r2SCAN predicts that Ta6W5Mo (space group Immm) has an elastic modulus c11 of 349 GPa, an elastic modulus c12 of 193 GPa, an elastic modulus c13 of 221 GPa, an elastic modulus c22 of 376 GPa, an elastic modulus c23 of 193 GPa and an elastic modulus c33 of 348 GPa.
r2SCAN predicts that Pd2CuAu2 (space group C2/m) has an elastic modulus c44 of 66.9 GPa, an elastic modulus c55 of 40.7 GPa, an elastic modulus c66 of 45.5 GPa, an elastic modulus c15 of 26.2 GPa, an elastic modulus c25 of 5.9 GPa and an elastic modulus c35 of -32.9 GPa.